Calculations on KLiReBr6 [No. 163] with r2SCAN+rVV10 yield an n-type DOS effective mass of 9.4 mₑ, an effective conduction band density of states (300 K) of 7.2e+20 per cm³, a gap to the next-higher conduction band in the same spin channel of 0.00 eV, a mh of 8.3 mₑ, a mh* (DOS) of 7.3 mₑ and a NV (300 K) of 4.9e+20 per cm³.
With r2SCAN+SOC, we obtain for Sr2NH [R-3m] a valence-band spin-splitting energy of 0.00 meV, a k-linear spin-splitting coefficient of the valence band of 0.00 eV Å, a conduction-band spin splitting of 0.00 meV and a spin-splitting coefficient α for conduction electrons of 0.00 eV Å.
Calculations on CsCu2I2Cl [No. 11] with r2SCAN+rVV10 yield a shortest Cu–Cl bond length of 2.38 Å, a shortest Cu–I bond length of 2.59 Å and a shortest Cs–Cl bond length of 3.49 Å.
With r2SCAN+rVV10, we obtain for Y10C3Bi4 [No. 139] a density of states at the Fermi level with spin-orbit coupling of 0.61 per eV per atom.